crystal & symmetry & functional & result \\
\hline
Cu$_3$AsP & P-3m1, #164 & r2SCAN+rVV10 & net moment 0.0 μB/atom \\
NiCu4P2 & Pbcm & r2SCAN+rVV10 & volume 12 Å³/atom \\